AgAlBr3H (space group P1, triclinic); PET-MAD-S 1.6 (machine-learned potential); shear modulus (Hill average) 3.95 GPa; Young's modulus (Hill average) 9.98 GPa; Poisson's ratio (Hill average) 0.262; longitudinal speed of sound in a polycrystal 1.870 km/s; transverse speed of sound in a polycrystal 1.062 km/s; elastic Debye temperature 113.6 K